Computed values

crystal & symmetry & method & formation energy [eV/atom] & experiment \\
\hline
HgS (mercuric sulfide) & C2/c & r²SCAN+rVV10 & -0.23 & HgS (phase not stated): formation enthalpy -58.2 kJ/mol (298 K) \\